Calculated properties

formula  system  method  remark  result
H₂S adsorbed on 4H-SiC(0001) with monolayer OH termination of the top Si atoms  coverage 1.02 × 10¹⁴ cm⁻², molecular state  rev-vdW-DF2//r2SCAN+rVV10  not checked against measurements; an idealized termination  electronic adsorption energy ΔE_ads, exothermic negative -0.20 eV
aqueous-phase hydrolysis of the Si-O linkage by H₃O⁺ in the Si(OH)₃-OSi(OH)₃ cluster representing SiO₂  extra explicit waters: 4, etchant: 1 M, mechanism: associative  LC-ωPBE-D3(BJ)/SMD//B3LYP-D4  this method missed its lab check; probably too high, as the hydronium must stay beside the bond  relative free energy of the product complex (PC) at 25 °C, with the sum of the isolated reactants set to zero 36.7 kJ/mol